Calculated properties

Ca$_6$SnO$_8$ (Fm$\bar{3}$m), temperature: 300, carriers: electrons, doping: 19; r²SCAN; second-best-axis μ$_n$ at room temperature computed with AMSET: 103 cm²/Vs; relative contribution of polar optical phonons to electron scattering in the pure crystal at room temperature: 100 %; polar optical phonon scattering rate of electrons in the pure crystal at room temperature: 39.8 per ps; electron mobility at n = 10¹⁹ cm⁻³ and 300 K (AMSET): 85 cm²/Vs; electrical conductivity at an electron concentration of 10¹⁹ cm⁻³ and 300 K (AMSET): 136 S/cm; maximum n-type power factor along the best axis at room temperature (AMSET): 3.5 μW/(cm K²)
ZrTe$_2$O$_8$ (C2/c), temperature: 300, carriers: electrons, doping: 19; r²SCAN; second-best-axis μ$_n$ at room temperature computed with AMSET: 98 cm²/Vs; relative contribution of polar optical phonons to electron scattering in the pure crystal at room temperature: 95 %; polar optical phonon scattering rate of electrons in the pure crystal at room temperature: 32.8 per ps; electron mobility at n = 10¹⁹ cm⁻³ and 300 K (AMSET): 81 cm²/Vs; electrical conductivity at an electron concentration of 10¹⁹ cm⁻³ and 300 K (AMSET): 129 S/cm; maximum n-type power factor along the best axis at room temperature (AMSET): 4.5 μW/(cm K²)
Zn$_2$Ge$_2$AsP$_3$ (C2), temperature: 300, carriers: electrons, doping: 19; r²SCAN; second-best-axis μ$_n$ at room temperature computed with AMSET: 672 cm²/Vs; relative contribution of polar optical phonons to electron scattering in the pure crystal at room temperature: 79 %; polar optical phonon scattering rate of electrons in the pure crystal at room temperature: 5.8 per ps; electron mobility at n = 10¹⁹ cm⁻³ and 300 K (AMSET): 232 cm²/Vs; electrical conductivity at an electron concentration of 10¹⁹ cm⁻³ and 300 K (AMSET): 371 S/cm; maximum n-type power factor along the best axis at room temperature (AMSET): 59.2 μW/(cm K²)
PbSc$_2$Te$_4$ (C2/m), temperature: 300, carriers: electrons, doping: 19; r²SCAN; second-best-axis μ$_n$ at room temperature computed with AMSET: 50 cm²/Vs; relative contribution of polar optical phonons to electron scattering in the pure crystal at room temperature: 98 %; polar optical phonon scattering rate of electrons in the pure crystal at room temperature: 76.1 per ps; electron mobility at n = 10¹⁹ cm⁻³ and 300 K (AMSET): 54 cm²/Vs; electrical conductivity at an electron concentration of 10¹⁹ cm⁻³ and 300 K (AMSET): 86 S/cm; maximum n-type power factor along the best axis at room temperature (AMSET): 14.1 μW/(cm K²)
NaInSe$_2$ (R$\bar{3}$m), temperature: 300, carriers: electrons, doping: 19; r²SCAN; second-best-axis μ$_n$ at room temperature computed with AMSET: 56 cm²/Vs; relative contribution of polar optical phonons to electron scattering in the pure crystal at room temperature: 99 %; polar optical phonon scattering rate of electrons in the pure crystal at room temperature: 97.2 per ps; electron mobility at n = 10¹⁹ cm⁻³ and 300 K (AMSET): 103 cm²/Vs; electrical conductivity at an electron concentration of 10¹⁹ cm⁻³ and 300 K (AMSET): 165 S/cm; maximum n-type power factor along the best axis at room temperature (AMSET): 25.1 μW/(cm K²)